Relaxed structures from a DFT study of AsH3 adsorbed on bare Ta(110)

They can include metastable forms and reference structures, such as a clean host or a free molecule. Learned potentials proposed many of the starting structures, and made any amorphous part.

A slab (AsH3Ta64), relaxed in r2SCAN+rVV10 with the first 32 atoms held:
68
Lattice="11.4097 0 0 -3.8032 10.7572 0 0 0 24" pbc="T T F"
Ta 0.951 1.345 5
Ta 3.803 1.345 5
Ta 6.656 1.345 5
Ta 9.508 1.345 5
Ta 0 4.034 5
Ta 2.852 4.034 5
Ta 5.705 4.034 5
Ta 8.557 4.034 5
Ta -0.951 6.723 5
Ta 1.902 6.723 5
Ta 4.754 6.723 5
Ta 7.606 6.723 5
Ta -1.902 9.412 5
Ta 0.951 9.412 5
Ta 3.803 9.412 5
Ta 6.656 9.412 5
Ta 0 0 7.329
Ta 2.852 0 7.329
Ta 5.705 0 7.329
Ta 8.557 0 7.329
Ta -0.951 2.689 7.329
Ta 1.902 2.689 7.329
Ta 4.754 2.689 7.329
Ta 7.606 2.689 7.329
Ta -1.902 5.379 7.329
Ta 0.951 5.379 7.329
Ta 3.803 5.379 7.329
Ta 6.656 5.379 7.329
Ta -2.852 8.068 7.329
Ta 0 8.068 7.329
Ta 2.852 8.068 7.329
Ta 5.705 8.068 7.329
Ta 0.946 1.344 9.642
Ta 3.797 1.33 9.614
Ta 9.505 1.347 9.647
Ta -0.943 6.729 9.62
Ta 1.896 6.727 9.642
Ta 7.618 6.734 9.614
Ta -1.897 9.409 9.634
Ta 0.948 9.404 9.62
Ta 6.655 9.418 9.642
Ta 6.657 1.358 9.66
Ta -0.005 4.035 9.656
Ta 2.839 4.039 9.66
Ta 5.695 4.041 9.704
Ta 8.546 4.028 9.66
Ta 4.745 6.734 9.66
Ta 3.8 9.417 9.656
Ta 8.603 0.013 11.883
Ta 4.649 2.545 11.943
Ta 10.462 2.642 11.883
Ta 1.84 2.708 11.882
Ta -1.856 5.357 11.88
Ta 0.935 5.417 11.903
Ta 3.733 5.428 11.947
Ta 6.758 5.526 11.943
Ta -2.842 8.074 11.878
Ta -0.006 8.072 11.869
Ta 2.811 8.071 11.903
Ta 5.667 8.12 11.882
Ta -3.786 10.745 11.892
Ta -0.954 10.745 11.878
Ta 1.936 10.722 11.88
Ta 7.517 2.753 12.05
H 6.097 1.555 12.966
H 8.175 4.489 12.965
As 5.433 4.227 13.682
H 5.566 4.129 15.178

A slab (AsH3Ta64), relaxed in r2SCAN+rVV10 with the first 32 atoms held:
68
Lattice="11.4097 0 0 -3.8032 10.7572 0 0 0 24" pbc="T T F"
Ta 0.951 1.345 5
Ta 3.803 1.345 5
Ta 6.656 1.345 5
Ta 9.508 1.345 5
Ta 0 4.034 5
Ta 2.852 4.034 5
Ta 5.705 4.034 5
Ta 8.557 4.034 5
Ta -0.951 6.723 5
Ta 1.902 6.723 5
Ta 4.754 6.723 5
Ta 7.606 6.723 5
Ta -1.902 9.412 5
Ta 0.951 9.412 5
Ta 3.803 9.412 5
Ta 6.656 9.412 5
Ta 0 0 7.329
Ta 2.852 0 7.329
Ta 5.705 0 7.329
Ta 8.557 0 7.329
Ta -0.951 2.689 7.329
Ta 1.902 2.689 7.329
Ta 4.754 2.689 7.329
Ta 7.606 2.689 7.329
Ta -1.902 5.379 7.329
Ta 0.951 5.379 7.329
Ta 3.803 5.379 7.329
Ta 6.656 5.379 7.329
Ta -2.852 8.068 7.329
Ta 0 8.068 7.329
Ta 2.852 8.068 7.329
Ta 5.705 8.068 7.329
Ta 0.946 1.343 9.642
Ta 3.798 1.33 9.614
Ta 9.506 1.346 9.647
Ta -0.942 6.729 9.62
Ta 1.896 6.727 9.642
Ta 7.619 6.734 9.614
Ta -1.896 9.409 9.634
Ta 0.949 9.403 9.62
Ta 6.656 9.418 9.642
Ta 6.658 1.357 9.661
Ta -0.005 4.035 9.656
Ta 2.84 4.038 9.66
Ta 5.695 4.041 9.703
Ta 8.546 4.027 9.66
Ta 4.746 6.734 9.66
Ta 3.801 9.417 9.656
Ta 8.605 0.012 11.883
Ta 4.651 2.544 11.943
Ta 10.463 2.641 11.883
Ta 1.842 2.708 11.881
Ta -1.855 5.357 11.879
Ta 0.936 5.417 11.903
Ta 3.735 5.427 11.947
Ta 6.758 5.524 11.943
Ta -2.842 8.074 11.879
Ta -0.005 8.072 11.869
Ta 2.812 8.069 11.903
Ta 5.668 8.118 11.881
Ta -3.784 10.744 11.892
Ta -0.953 10.745 11.879
Ta 1.938 10.72 11.88
Ta 7.52 2.751 12.049
H 6.098 1.554 12.966
H 8.174 4.491 12.966
As 5.434 4.225 13.682
H 5.572 4.129 15.178

A slab (AsH3Ta64), relaxed in r2SCAN+rVV10 with the first 32 atoms held:
68
Lattice="11.4097 0 0 -3.8032 10.7572 0 0 0 24" pbc="T T F"
Ta 0.951 1.345 5
Ta 3.803 1.345 5
Ta 6.656 1.345 5
Ta 9.508 1.345 5
Ta 0 4.034 5
Ta 2.852 4.034 5
Ta 5.705 4.034 5
Ta 8.557 4.034 5
Ta -0.951 6.723 5
Ta 1.902 6.723 5
Ta 4.754 6.723 5
Ta 7.606 6.723 5
Ta -1.902 9.412 5
Ta 0.951 9.412 5
Ta 3.803 9.412 5
Ta 6.656 9.412 5
Ta 0 0 7.329
Ta 2.852 0 7.329
Ta 5.705 0 7.329
Ta 8.557 0 7.329
Ta -0.951 2.689 7.329
Ta 1.902 2.689 7.329
Ta 4.754 2.689 7.329
Ta 7.606 2.689 7.329
Ta -1.902 5.379 7.329
Ta 0.951 5.379 7.329
Ta 3.803 5.379 7.329
Ta 6.656 5.379 7.329
Ta -2.852 8.068 7.329
Ta 0 8.068 7.329
Ta 2.852 8.068 7.329
Ta 5.705 8.068 7.329
Ta 0.946 1.342 9.624
Ta 3.805 1.34 9.646
Ta 9.507 1.351 9.633
Ta -0.009 4.022 9.622
Ta 2.848 4.028 9.62
Ta 8.554 4.036 9.649
Ta 7.618 6.715 9.645
Ta -1.891 9.423 9.625
Ta 0.959 9.413 9.648
Ta 6.652 9.41 9.644
Ta 6.659 1.344 9.657
Ta 5.714 4.032 9.665
Ta -0.943 6.725 9.663
Ta 1.909 6.731 9.652
Ta 4.764 6.725 9.691
Ta 3.798 9.404 9.662
Ta 0.006 0.024 11.872
Ta 5.665 0.005 11.885
Ta 8.515 0.027 11.887
Ta 4.797 2.647 11.884
Ta 1.895 2.67 11.864
Ta 7.634 2.701 11.904
Ta 10.456 2.68 11.878
Ta -1.867 5.33 11.894
Ta 3.726 5.251 11.933
Ta 0.906 5.399 11.861
Ta -2.784 8.048 11.862
Ta 0.014 8.115 11.89
Ta -0.966 10.749 11.891
Ta 6.68 5.41 11.991
Ta 2.911 8.013 12.042
Ta 5.773 8.14 11.99
H 2.266 6.282 12.936
H 7.278 7.136 12.919
H 4.329 9.196 12.956
As 4.831 6.546 13.791

A slab (AsH3Ta64), relaxed in r2SCAN+rVV10 with the first 32 atoms held:
68
Lattice="11.4097 0 0 -3.8032 10.7572 0 0 0 24" pbc="T T F"
Ta 0.951 1.345 5
Ta 3.803 1.345 5
Ta 6.656 1.345 5
Ta 9.508 1.345 5
Ta 0 4.034 5
Ta 2.852 4.034 5
Ta 5.705 4.034 5
Ta 8.557 4.034 5
Ta -0.951 6.723 5
Ta 1.902 6.723 5
Ta 4.754 6.723 5
Ta 7.606 6.723 5
Ta -1.902 9.412 5
Ta 0.951 9.412 5
Ta 3.803 9.412 5
Ta 6.656 9.412 5
Ta 0 0 7.329
Ta 2.852 0 7.329
Ta 5.705 0 7.329
Ta 8.557 0 7.329
Ta -0.951 2.689 7.329
Ta 1.902 2.689 7.329
Ta 4.754 2.689 7.329
Ta 7.606 2.689 7.329
Ta -1.902 5.379 7.329
Ta 0.951 5.379 7.329
Ta 3.803 5.379 7.329
Ta 6.656 5.379 7.329
Ta -2.852 8.068 7.329
Ta 0 8.068 7.329
Ta 2.852 8.068 7.329
Ta 5.705 8.068 7.329
Ta 0.945 1.344 9.633
Ta 3.805 1.349 9.644
Ta 6.668 1.337 9.645
Ta 9.505 1.347 9.649
Ta -0.945 6.723 9.646
Ta 1.904 6.715 9.648
Ta 7.611 6.729 9.62
Ta -1.901 9.418 9.624
Ta 0.945 9.399 9.625
Ta 6.664 9.425 9.622
Ta 0.002 4.031 9.657
Ta 2.859 4.042 9.662
Ta 5.707 4.025 9.692
Ta 8.562 4.027 9.665
Ta 4.749 6.714 9.652
Ta 3.804 9.405 9.663
Ta 0.008 0.007 11.878
Ta 1.862 2.721 11.887
Ta 10.457 2.66 11.903
Ta -1.847 5.352 11.884
Ta 0.932 5.414 11.885
Ta 6.75 5.496 11.934
Ta 2.813 8.04 11.89
Ta -2.836 8.082 11.864
Ta 0.003 8.085 11.89
Ta 5.67 8.104 11.861
Ta -0.971 10.742 11.872
Ta 1.942 10.7 11.862
Ta 4.811 10.741 11.894
Ta 4.708 2.6 11.991
Ta 7.585 2.656 11.991
Ta 3.874 5.342 12.041
H 6.157 1.516 12.919
H 5.291 6.528 12.936
H 3.232 3.61 12.956
As 5.9 4.02 13.791

A slab (AsH3Ta64), relaxed in r2SCAN+rVV10 with the first 32 atoms held:
68
Lattice="11.4097 0 0 -3.8032 10.7572 0 0 0 24" pbc="T T F"
Ta 0.951 1.345 5
Ta 3.803 1.345 5
Ta 6.656 1.345 5
Ta 9.508 1.345 5
Ta 0 4.034 5
Ta 2.852 4.034 5
Ta 5.705 4.034 5
Ta 8.557 4.034 5
Ta -0.951 6.723 5
Ta 1.902 6.723 5
Ta 4.754 6.723 5
Ta 7.606 6.723 5
Ta -1.902 9.412 5
Ta 0.951 9.412 5
Ta 3.803 9.412 5
Ta 6.656 9.412 5
Ta 0 0 7.329
Ta 2.852 0 7.329
Ta 5.705 0 7.329
Ta 8.557 0 7.329
Ta -0.951 2.689 7.329
Ta 1.902 2.689 7.329
Ta 4.754 2.689 7.329
Ta 7.606 2.689 7.329
Ta -1.902 5.379 7.329
Ta 0.951 5.379 7.329
Ta 3.803 5.379 7.329
Ta 6.656 5.379 7.329
Ta -2.852 8.068 7.329
Ta 0 8.068 7.329
Ta 2.852 8.068 7.329
Ta 5.705 8.068 7.329
Ta 0.952 1.34 9.646
Ta 9.503 1.343 9.624
Ta 6.654 1.351 9.633
Ta -0.005 4.028 9.62
Ta 5.701 4.036 9.649
Ta 8.547 4.022 9.622
Ta 4.764 6.715 9.645
Ta -1.894 9.412 9.648
Ta 3.799 9.409 9.644
Ta 6.665 9.423 9.625
Ta 3.806 1.344 9.657
Ta 2.86 4.032 9.665
Ta -0.945 6.732 9.652
Ta 1.91 6.724 9.692
Ta 7.613 6.725 9.663
Ta 0.945 9.404 9.662
Ta 2.812 0.006 11.885
Ta 5.662 0.027 11.887
Ta 8.564 0.024 11.871
Ta 1.944 2.647 11.884
Ta 4.78 2.7 11.903
Ta 7.602 2.68 11.878
Ta 10.45 2.669 11.865
Ta 0.869 5.25 11.933
Ta 6.689 5.331 11.894
Ta 9.46 5.4 11.861
Ta 5.769 8.049 11.863
Ta -2.841 8.115 11.89
Ta 7.591 10.749 11.89
Ta 3.826 5.41 11.991
Ta 0.057 8.013 12.041
Ta 2.919 8.14 11.992
H -0.589 6.282 12.936
H 4.423 7.136 12.921
H 1.475 9.196 12.957
As 1.978 6.543 13.791

A slab (AsH3Ta64), relaxed in rev-vdW-DF2 with the first 32 atoms held:
68
Lattice="11.4314 0 0 -3.8105 10.7776 0 0 0 24.0456" pbc="T T F"
Ta 0.953 1.348 5.009
Ta 3.81 1.348 5.009
Ta 6.669 1.348 5.009
Ta 9.526 1.348 5.009
Ta 0 4.042 5.009
Ta 2.857 4.042 5.009
Ta 5.716 4.042 5.009
Ta 8.573 4.042 5.009
Ta -0.953 6.736 5.009
Ta 1.906 6.736 5.009
Ta 4.763 6.736 5.009
Ta 7.621 6.736 5.009
Ta -1.906 9.43 5.009
Ta 0.953 9.43 5.009
Ta 3.81 9.43 5.009
Ta 6.669 9.43 5.009
Ta 0 0 7.343
Ta 2.857 0 7.343
Ta 5.716 0 7.343
Ta 8.573 0 7.343
Ta -0.953 2.694 7.343
Ta 1.906 2.694 7.343
Ta 4.763 2.694 7.343
Ta 7.621 2.694 7.343
Ta -1.906 5.389 7.343
Ta 0.953 5.389 7.343
Ta 3.81 5.389 7.343
Ta 6.669 5.389 7.343
Ta -2.857 8.083 7.343
Ta 0 8.083 7.343
Ta 2.857 8.083 7.343
Ta 5.716 8.083 7.343
Ta 7.611 6.732 9.649
Ta -1.922 9.427 9.639
Ta 6.682 1.337 9.674
Ta 9.543 1.339 9.667
Ta 0.96 1.357 9.674
Ta 3.811 1.357 9.689
Ta 0.005 4.042 9.664
Ta 2.86 4.046 9.688
Ta 8.59 4.034 9.661
Ta 5.721 4.052 9.656
Ta -0.964 6.735 9.658
Ta 1.898 6.738 9.678
Ta 4.752 6.741 9.671
Ta 0.953 9.433 9.678
Ta 3.81 9.428 9.676
Ta 6.659 9.428 9.651
Ta 11.407 0.006 11.877
Ta 7.726 2.641 11.884
Ta -0.912 2.705 11.917
Ta 0.886 5.395 11.904
Ta 6.668 5.375 11.926
Ta 9.517 5.391 11.914
Ta -0.033 8.07 11.897
Ta 2.83 8.131 11.902
Ta 5.693 8.055 11.933
Ta 8.546 8.073 11.88
Ta -1.024 10.705 11.919
Ta 4.79 10.732 11.922
Ta 5.688 0.029 11.964
Ta 1.967 2.708 12.002
Ta 4.862 2.78 11.98
Ta 3.753 5.438 11.985
H 6.385 3.665 12.978
H 2.272 4.485 13.017
H 5.294 6.35 13.004
As 3.799 1.341 13.794

A slab (AsH3Ta64), relaxed in vdW-DF2 with the first 32 atoms held:
68
Lattice="11.7143 0 0 -3.9048 11.0444 0 0 0 24.6408" pbc="T T F"
Ta 0.976 1.381 5.133
Ta 3.905 1.381 5.133
Ta 6.834 1.381 5.133
Ta 9.762 1.381 5.133
Ta 0 4.142 5.133
Ta 2.928 4.142 5.133
Ta 5.857 4.142 5.133
Ta 8.786 4.142 5.133
Ta -0.976 6.902 5.133
Ta 1.953 6.902 5.133
Ta 4.881 6.902 5.133
Ta 7.809 6.902 5.133
Ta -1.953 9.663 5.133
Ta 0.976 9.663 5.133
Ta 3.905 9.663 5.133
Ta 6.834 9.663 5.133
Ta 0 0 7.525
Ta 2.928 0 7.525
Ta 5.857 0 7.525
Ta 8.786 0 7.525
Ta -0.976 2.761 7.525
Ta 1.953 2.761 7.525
Ta 4.881 2.761 7.525
Ta 7.809 2.761 7.525
Ta -1.953 5.523 7.525
Ta 0.976 5.523 7.525
Ta 3.905 5.523 7.525
Ta 6.834 5.523 7.525
Ta -2.928 8.283 7.525
Ta 0 8.283 7.525
Ta 2.928 8.283 7.525
Ta 5.857 8.283 7.525
Ta 0.985 1.389 9.915
Ta 3.905 1.392 9.932
Ta 6.848 1.373 9.909
Ta 9.779 1.371 9.91
Ta 0.006 4.143 9.899
Ta 2.933 4.146 9.922
Ta 8.803 4.134 9.899
Ta 5.863 4.153 9.89
Ta -0.991 6.902 9.895
Ta 1.942 6.905 9.916
Ta 4.87 6.908 9.907
Ta 7.798 6.897 9.889
Ta -1.97 9.663 9.88
Ta 0.972 9.666 9.915
Ta 3.902 9.663 9.91
Ta 6.822 9.658 9.892
Ta 5.83 0.031 12.234
Ta 11.685 0.002 12.162
Ta 7.928 2.706 12.169
Ta -0.927 2.775 12.203
Ta 0.904 5.529 12.191
Ta 6.83 5.497 12.213
Ta 9.752 5.525 12.202
Ta 5.832 8.24 12.226
Ta -0.043 8.264 12.183
Ta 2.894 8.344 12.183
Ta 8.758 8.28 12.166
Ta -1.05 10.982 12.228
Ta 4.899 10.989 12.211
Ta 2.022 2.785 12.281
Ta 4.985 2.841 12.284
Ta 3.847 5.576 12.271
H 6.558 3.741 13.258
H 2.326 4.614 13.292
H 5.434 6.482 13.289
As 3.886 1.391 14.15

A slab (AsH3Ta64), relaxed in RPBE with the first 32 atoms held:
68
Lattice="11.5683 0 0 -3.8561 10.9067 0 0 0 24.3336" pbc="T T F"
Ta 0.964 1.364 5.069
Ta 3.856 1.364 5.069
Ta 6.748 1.364 5.069
Ta 9.64 1.364 5.069
Ta 0 4.09 5.069
Ta 2.892 4.09 5.069
Ta 5.784 4.09 5.069
Ta 8.676 4.09 5.069
Ta -0.964 6.816 5.069
Ta 1.928 6.816 5.069
Ta 4.82 6.816 5.069
Ta 7.712 6.816 5.069
Ta -1.928 9.543 5.069
Ta 0.964 9.543 5.069
Ta 3.856 9.543 5.069
Ta 6.748 9.543 5.069
Ta 0 0 7.431
Ta 2.892 0 7.431
Ta 5.784 0 7.431
Ta 8.676 0 7.431
Ta -0.964 2.726 7.431
Ta 1.928 2.726 7.431
Ta 4.82 2.726 7.431
Ta 7.712 2.726 7.431
Ta -1.928 5.454 7.431
Ta 0.964 5.454 7.431
Ta 3.856 5.454 7.431
Ta 6.748 5.454 7.431
Ta -2.892 8.18 7.431
Ta 0 8.18 7.431
Ta 2.892 8.18 7.431
Ta 5.784 8.18 7.431
Ta 0.973 1.374 9.796
Ta 3.858 1.375 9.805
Ta 6.761 1.356 9.789
Ta 9.656 1.355 9.786
Ta 0.004 4.092 9.778
Ta 2.895 4.095 9.802
Ta 5.789 4.101 9.765
Ta 8.693 4.084 9.774
Ta -0.978 6.816 9.772
Ta 1.918 6.82 9.792
Ta 4.807 6.822 9.784
Ta 7.701 6.811 9.766
Ta -1.947 9.54 9.756
Ta 0.961 9.546 9.796
Ta 3.854 9.542 9.788
Ta 6.736 9.539 9.77
Ta 11.537 0.006 12.012
Ta -0.924 2.741 12.05
Ta 7.815 2.682 12.015
Ta 0.901 5.455 12.037
Ta 9.633 5.456 12.045
Ta -0.038 8.159 12.032
Ta 2.86 8.238 12.029
Ta 8.648 8.173 12.013
Ta 5.748 0.037 12.101
Ta 1.997 2.748 12.145
Ta 4.923 2.816 12.12
Ta 6.736 5.438 12.059
Ta 3.796 5.507 12.115
Ta 5.755 8.144 12.069
Ta -1.041 10.834 12.064
Ta 4.84 10.859 12.055
H 6.469 3.708 13.111
H 5.358 6.422 13.139
H 2.298 4.549 13.154
As 3.835 1.366 13.941
